We ran HSE06, with r2SCAN's spin-orbit correction on CuZnAlSe3 (C222_1) (light: 520, lifetime: 1, gap: HSE06, bands: semilocal) and found that its theoretical cell absorber E_g is 2.17 eV.

We ran HSE06, with r2SCAN's spin-orbit correction on Ca2AsI (Fd-3m) (light: 450, lifetime: 1, gap: HSE06, bands: semilocal) and found that its theoretical cell absorber E_g is 2.09 eV.